{"compound": "Tl8C4Te2SeS", "space_group": "R3m", "system": "-2% biaxial strain parallel to (11-20)", "method": "GGA-PBEsol", "energy relative to the unstrained cell [meV/atom]": 5.364, "mean in-plane stress, positive in tension [GPa]": -1.803}
{"compound": "Sc3AlN4", "space_group": "Pm", "system": "-1% biaxial strain in the (010) plane", "method": "SevenNet-l3i5 (machine-learned potential)", "energy relative to the unstrained cell [meV/atom]": 1.190, "mean in-plane stress, positive in tension [GPa]": -1.479}